Computed values

Ir$_7$Ge$_2$Si$_2$ [P3m1] | DFT (r2SCAN) | mean density of states in a window of roughly ±0.4 eV centred on E$_F$: 0.511 states/eV per atom
GaGeP [P3m1] | DFT (r2SCAN) | strong-absorption edge at α = 10 × 10⁴ cm⁻¹: 2.349 eV | optical reflectivity at a wavelength of 589 nm: 37.26 % | refractive index at 589 nm: 4.123 | k (589 nm): 0.204 | refractive index at 193 nm: 1.293 | k (193 nm): 2.869
wurtzite GaSb | DFT (PBEsol) | cell parameter a: 4.308 angstrom | unit cell dimension c: 7.099 angstrom | mass per unit volume: 5.574 g/cm3 | nearest-neighbor distance averaged over all atoms: 2.643 angstrom | minimum distance from Ga to any other atom: 2.643 angstrom [experiment: GaSb (F-43m): density = 5.6137 g/cm³ (single crystal, 298 K)]
C6H2Br2N2O [P212121], at 2 GPa | rev-vdW-DF2 | electron effective mass: 3.58 m_0